Computed values

- Sr2IrGe in Amm2, No. 38: DFT-r2SCAN electronic density of states N(EF) with SO coupling 0.50 per eV per atom
- Pt7Ga2Sn in I4/mmm: DFT-r2SCAN electronic density of states N(EF) with SO coupling 0.27 per eV per atom
- NiTeF2 in R-3m, No. 166: r2SCAN+U+rVV10 electronic density of states N(EF) with SO coupling 0.25 per eV per atom
- Mg8Au in I4/mmm, No. 139: DFT-r2SCAN electronic density of states N(EF) with SO coupling 0.36 per eV per atom
- Mg4GaSn4 in I4/mmm: DFT-r2SCAN electronic density of states N(EF) with SO coupling 0.43 per eV per atom
- Ba2Pt3AuSn4 in P-4m2, No. 115: DFT-r2SCAN electronic density of states N(EF) with SO coupling 0.49 per eV per atom
- Mg3PdAu2Ga3 in P-62m, No. 189: DFT-r2SCAN electronic density of states N(EF) with SO coupling 0.32 per eV per atom
- HfZrS3 in C2/m, No. 12: DFT-r2SCAN electronic density of states N(EF) with SO coupling 0.44 per eV per atom, cohesive energy with SOC 5.90 eV/atom
- Pt12Zn3Ga in P4/mmm: DFT-r2SCAN electronic density of states N(EF) with SO coupling 0.89 per eV per atom
- LiCaSn in P-6m2: DFT-r2SCAN electronic density of states N(EF) with SO coupling 0.33 per eV per atom
- Ba2AgSn6 in P-3m1: DFT-r2SCAN electronic density of states N(EF) with SO coupling 0.40 per eV per atom
- Sr2Bi3 in Pnna: r2SCAN+rVV10 electronic density of states N(EF) with SO coupling 0.30 per eV per atom